{"compound": "wurtzite gallium nitride", "space_group": "P63mc", "system": "complex of In incorporated on the Ga sublattice and Mn incorporated on the Ga sublattice, charge 0, spin 2, about Cs symmetry, nucleus: Ga with 4 N at 1.92 to 1.96 Å, 3.22 Å from the atom with the most spin, mean of 2 alike", "method": "PBEsol on HSE06 geometries", "nuclear quadrupole coupling constant (NQCC) of gallium-69 [MHz]": 2.90, "Voronoi spin population of the atom [electrons]": 0.016}
{"compound": "β-gallium oxide", "space_group": "C2/m", "system": "complex of Li incorporated on the Ga sublattice and Ti incorporated on the Ga sublattice, charge 0, spin 1/2, on the Ga site with 4 O at a mean 1.84 Å and the Ga site with 6 O at a mean 2.00 Å, about C1 symmetry, nucleus: Ga with 4 O at 1.83 to 1.86 Å, 3.31 Å from the atom with the most spin", "method": "DD-PBE0 on HSE06 geometries", "remark": "the sign means little, as η is near 1", "nuclear quadrupole coupling constant (NQCC) of gallium-69 [MHz]": 16.2}